Calculated properties

Y<sub>2</sub>Sc<sub>3</sub>InN<sub>6</sub> (No. 8), (001) biaxial strain, ε = -1.2% by GGA-PBE => hole conductivity effective mass (directional harmonic mean) 0.394 mₑ, elastic strain energy 4.694 meV/atom, mean in-plane stress σ<sub>∥</sub> (positive = tensile) -4.779 GPa